According to RPBE-D3//r2SCAN+rVV10, SiMe2(NMe2)2 adsorbed on amorphous SiO2 with 4.1 Si-CH3 per nm² (coverage 0.69 per nm², intact) (remark: not checked against measurements; one small patch, and a learned potential made the glass) has an adsorption energy (negative if bound) of -0.69 eV.
At the GGA-PBEsol level, the band of the antisymmetric Si-H stretch of SiH3 bonded to Si (one mode per cell) at the reacting site after the step SiH3Cl(g) → SiH3* + Cl* (at two bonded surface atoms (bare Si and bare Si)) on otherwise hydrogen-covered silicon (110) face (1.3 nm² cell) (remark: not checked against measurements; the product may have lower forms) shows an infrared intensity (per cell, field normal to the surface) of 4.0 km/mol.
According to r²SCAN, one H sitting in an O vacancy of amorphous Ga-Zn oxide having Ga:Zn = 1:2 (charge -1, with H bonded to Zn at 1.60 Å, Zn at 1.76 Å, and 2.47 Å from the nearest O) (remark: a learned potential made the glass; this method's wavenumbers just missed their lab check) has a highest harmonic wavenumber of H of 1690 cm-1 and a Bader charge of H of -0.41 e.
According to r²SCAN, an O atom (bonded to 1 In and 2 Ga; 2.71 Å from the defect) at interstitial H (charge -1; as H on metal; nearest metals Zn at 1.5 Å, Ga at 2.5 Å, Ga at 2.7 Å, In at 2.9 Å and Ga at 3.0 Å) in amorphous InGaZnO4 (cooled at 3 K/ps) (remark: such values missed their lab check; a learned potential made the glass; usually not the lowest form at this charge; includes a lasting rearrangement of the glass) has a quadrupole coupling C_Q of ¹⁷O of 5.71 MHz and a field-gradient asymmetry η of 0.46.
At the r2SCAN+rVV10 level, a pseudomorphic Au overlayer on Ag(100) (3 monolayers) shows a work function of 5.20 eV, a shortest distance from the first layer to substrate Ag of 2.89 Å, a Bader charge per atom of the first layer of -0.11 e, a magnitude of the top layer's Hirshfeld spin moment per atom of 0.00 μB and a top layer's d-band centre relative to the Fermi level of -3.52 eV.
According to HSE, an interstitial O₂ molecule in a-InGaZnO of composition In:Ga:Zn = 2:3:1 (at a site beside a void where it rests at charge 0 as a triplet O2 molecule, with O bonded to no metal, and O bonded to no metal, Fermi level at the conduction band minimum, against O2 gas) (remark: a learned potential made the glass; not checked against measurements, and a related check on crystals missed; without dispersion; one site in one model) has a formation energy (charge 0) of 1.30 eV, a formation energy (charge -1) of 0.70 eV and a formation energy (charge -2) of 0.04 eV.
According to HSE06 on r2SCAN geometries, a Zn atom (bonded to 4 O; 2.56 Å from the defect) at interstitial H (charge -1; as a hydroxyl; nearest metals Ga at 2.4 Å, Zn at 2.6 Å, Zn at 2.6 Å, In at 2.8 Å and Ga at 2.9 Å) in amorphous phase of In-Ga-Zn-O with 2:2:1 cation stoichiometry (remark: such values missed their lab check; a learned potential made the glass; it may ionize in a larger cell; metals trap two of the electrons, and in HSE06 such forms are almost never as stable as charge +1; the sign means little, as η is near 1) has a quadrupole coupling C_Q of ⁶⁷Zn of -14.6 MHz.
According to r²SCAN, AlN (wurtzite), Lu content 25% of cation sites (stress-free, one quasi-random Al36Lu12N48 cell, single domain) (remark: not checked against measurements) has a piezoelectric constant e33 of 1.94 C/m², a piezoelectric constant e31 of -0.69 C/m², a piezoelectric constant e15 of -0.30 C/m² and a piezoelectric constant e31,f of a clamped film of -1.60 C/m².